DFT results

| crystal | case | method | remark | result |
|---|---|---|---|---|
| clean C54-TiSi2(001) | surface Ti atom (bonded to 7 Si, and to C and Co of the adsorbate; 0.1 Å below the adsorbate-free surface's top heavy atom) beside intact adsorbed CoCp(CO)2, adsorbed at a surface density of 0.64 × 10¹⁴ per cm² | RPBE ΔSCF on r²SCAN+rVV10 geometries | its lab check passed, but had no case like this; the thin slab distorts; the surface is metastable, as it has a lower form; its calibration, in a metal, may not carry over; at best metastable, as a reacted form is lower; a bond of the surface opens | core-level Ti 2p3/2 binding energy (from the Fermi level, calibrated to one measured line) 453.89 eV |
| (111)-oriented TiN with O on every N site of the next growth layer and H attached to one of every three such O atoms | - | r²SCAN ΔSCF on r²SCAN+rVV10 geometries | its lab check passed, but had no case like this; an idealized termination; its calibration, in a metal, may not carry over | core-level Ti 2p3/2 binding energy (interior line, in the bulk, from the Fermi level, calibrated to one measured line) 454.73 eV |
| bare rutile TiO2(110) | - | HSE06 ΔSCF on r²SCAN+rVV10 geometries | its calibration, in a metal, may not carry over | core-level Ti 2p3/2 binding energy (interior line, about 4 Å deep, from the vacuum level, calibrated to one measured line) 464.07 eV |